{"formula": "cubic BiSnRh", "sg": "F-43m", "xc": "r2SCAN meta-GGA", "bare plasma frequency ωpl [eV]": 5.41, "square root of the mean-square Fermi velocity [×10⁵ m/s]": 6.70, "product of resistivity and mean free path [×10⁻¹⁶ Ω m²]": 12.0}
{"formula": "orthorhombic Cu2Pd2Ce2LaSi4", "sg": "Immm", "xc": "r2SCAN meta-GGA", "bare plasma frequency ωpl [eV]": 2.49, "square root of the mean-square Fermi velocity [×10⁵ m/s]": 2.41, "product of resistivity and mean free path [×10⁻¹⁶ Ω m²]": 21.7, "plasma frequency along the direction where it is lowest [eV]": 2.33, "ħω_p (max) [eV]": 2.58, "resistivity × MFP along the best axis [×10⁻¹⁶ Ω m²]": 19.6}